Computed values

compound  case  functional  remark  average adsorption energy per N atom relative to NH3(g) − 3/2 H2(g), negative if exothermic [eV]
layer of atomic N on the ferromagnetic Co(0001) surface  nitrogen coverage 10.5 nm⁻²  BEEF-vdW on rescaled rev-vdW-DF2 geometries  the same calculation in rev-vdW-DF2 missed its lab check on pure metals  1.00
a layer of atomic N on the Mo(111) surface  5.8 N atoms/nm²  RPBE on rescaled rev-vdW-DF2 geometries  the same calculation in rev-vdW-DF2 missed its lab check on pure metals  -0.33